DFT results

## Al1 I6 In1 O18 [P3, trigonal]
PBE results
remark: doubtful
ΔHf: -0.74 eV/atom